Q: What does rev-vdW-DF2 give for SiH2F2 adsorbed on Si-terminated tetragonal WSi2(112)?
A: The F-Si bond length within the adsorbate is 1.60 Å and the Si-H bond length within the adsorbate is 1.48 Å.

Task: estimate the r2SCAN result for an O atom (neighbours Ga at 1.89 Å (which has 4 O), In at 2.22 Å (4 O), In at 2.27 Å (5 O), In at 2.41 Å (5 O); 3.0 Å from the defect) at an O vacancy (charge +1; the missing O was bonded to 3 In; nearest metals In at 2.0 Å, In at 2.1 Å, In at 2.5 Å, Zn at 3.4 Å and Ga at 3.5 Å) in amorphous indium gallium zinc oxide with an atomic ratio of In:Ga:Zn = 2:3:1 (remark: not checked against measurements; a learned potential made the glass; this form is never the stable one in HSE06).
Answer: isotropic ¹⁷O hyperfine coupling -94.0 MHz, principal ¹⁷O hyperfine value (smallest in size) -81.0 MHz, principal ¹⁷O hyperfine value (middle in size) -81.0 MHz and principal ¹⁷O hyperfine value (largest in size) -121 MHz

Q: What does optB88-vdW//rev-vdW-DF2 give for breakdown of CHNH2 already adsorbed on Al/Ir-terminated IrAl(110) into NH2* and CH* (remark: the same calculation in rev-vdW-DF2 missed its lab check)?
A: The activation barrier from the adsorbed reactant is 1.07 eV.

Q: What does r2SCAN give for a Si dangling bond (backed by one Ge, one O and one Si) near the interface of HfO2/SiO2 on Si0.75Ge0.25(001) strained to Si (0.6 Å into the Si0.75Ge0.25 from interface 1, the upper (001) face of Si0.75Ge0.25 against SiO2, total charge 0, reaction: Si-H + H2O → Si-OH + H2) (remark: one path at one site in one model; not checked against measurements)?
A: The energy of the initial state relative to the neutral passivated site alone and H2O in the gas is -1.64 eV and the energy of the transition state relative to the neutral passivated site alone and H2O in the gas is 1.71 eV.

Task: estimate the TASK on r2SCAN+rVV10 geometries result for the TaN/Al0.75Sc0.25N/TaN stack in short circuit ((0001)-oriented wurtzite film, N-terminated (111) electrodes) (8-cation-plane alloy slab with ordered zigzag chains of the minor cation, TaN in the NaCl structure epitaxially strained to the slab, atomically abrupt contacts, no domain walls) (remark: not checked against measurements; an electrode reconstructed).
Answer: out-of-plane electric field in the film (negative if it opposes the polarization) 3.3 MV/cm

Task: estimate the scalar-relativistic r2SCAN result for a two-atom system of uncharged Si and Ir in free space (lowest electronic state found, head-on collision, vs. center-of-mass energy) (remark: not checked against measurements; lacks spin-orbit coupling, which matters here).
Answer: distance of closest approach (at 1 eV) 1.611 Å, distance of closest approach (at 3 eV) 1.561 Å, distance of closest approach (at 10 eV) 1.442 Å, distance of closest approach (at 30 eV) 1.266 Å, distance of closest approach (at 100 eV) 1.031 Å and distance of closest approach (at 300 eV) 0.803 Å

Task: estimate the one-shot HSE06 on r2SCAN+rVV10 orbitals and geometries result for an isolated slab with 5 metal-atom layers built from bulk P21/c HfO2 in the (111) orientation (3 NH3 adsorbed on each surface per 49 Å² cell) (remark: not checked against measurements; sensitive to the arrangement of H; the k-mesh can miss a band edge).
Answer: ionisation energy (mean of both faces) 5.20 eV, electron affinity (mean of both faces) 0.69 eV and calculated band gap (counting any surface states) 4.50 eV

Task: estimate the rev-vdW-DF2//r2SCAN+rVV10 result for the reaction O-H* + MoO2Cl2 → O-MoO2Cl* + HCl at a full inhibitor layer of aniline (bound by aniline + OH* → C6H6N* + H2O; 2.7 per nm²), less one molecule per cell, on model native oxide of Mo: a-MoO3, 4.1 OH nm⁻² (1.46 nm² of surface per supercell) (remark: not checked against measurements; one patch of a glass that a learned potential made).
Answer: reaction energy (from the separated reactants to the separated products) -0.15 eV

Task: estimate the CCSD(T) with measured sublimation enthalpies and rev-vdW-DF2's formation energy of the solid result for the reaction Ta((CH3)3CN)(N(CH3)2)3(g) + 3 SiH2Cl2(g) → TaSi2(s) + CH3C(CH2)CH3(g) + 2 CH3NCH2(g) + SiCl2(g) + 2 HCN(g) + 9/2 H2(g) + 4 HCl(g).
Answer: reaction enthalpy at 298 K 9.65 eV

Task: estimate the optB88-vdW//rev-vdW-DF2 result for the reaction MoF6* + H* → MoF5* + HF* on Si-terminated tetragonal MoSi2(112) precovered with 7.3 H per nm² (slab area 1.24 × 10⁻¹⁴ cm² per cell) (remark: the same calculation in rev-vdW-DF2 missed its lab check on clean surfaces' barriers; the surface itself rearranges; the layer rearranges into a higher form than its reference, and a lower one may exist; a ligand has nearly left the adsorbed molecule; a lower path, on which other bonds change too, may exist).
Answer: activation barrier from the separately adsorbed reactants 2.32 eV

Q: What does LDA on r2SCAN+rVV10 geometries give for an Y_Hf–V_O pair at the 180° domain wall lying in the (010) plane of the polar o-phase (Pca2₁) of HfO2 (no sign change of the tetragonal X_2⁻ mode, polar layers in register, net charge +1, defect at fractional positions (0, 0, 0) and (-0.25, -0.25, 0.25) of the nonpolar parent, O site with CN = 3, wall area 53 Å² per defect, wall migration by the shift-inside path (O stays in its cation tetrahedron)) (remark: not checked against measurements; the wall slides freely from some places; only estimated from the clean wall's barrier; uncorrected for its images' field, which can attract the wall)?
A: The highest overall climb for the wall to pass the defect (easier direction) is 1.520 eV and the highest overall climb for the wall to pass the defect (harder direction) is 1.618 eV.

Task: estimate the scalar-relativistic LDA result for an isolated pair of neutral Li and Zr atoms (lowest electronic state found, spin-unrestricted) (remark: unlike r2SCAN's).
Answer: net number of unpaired spins (0.35 Å apart) 1, net number of unpaired spins (1.6 Å apart) 1, net number of unpaired spins (1.8 Å apart) 3 and net number of unpaired spins (2 Å apart) 3